r2SCAN+rVV10 run on clean AlAs(001) with a c(4×4)β surface reconstruction, reaction GaCl(g) → GaCl* (adsorption of a growth species), 1.28 nm² supercell (remark: a bond of the slab itself opens) finished: shortest bond from the adsorbed Ga to the surface's As = 2.56 Å, Hirshfeld charge of the adsorbed Ga atom = 0.19 e, Hirshfeld charge of the adsorbed Cl atom = -0.23 e